Computed values

TiIn [P4/mmm], lattice fixed to that of TiAl
functional: DFT (PBEsol)
basal-plane ρλ: 9.142 10⁻¹⁶ Ω m²
ρλ product along [001]: 14.92 10⁻¹⁶ Ω m²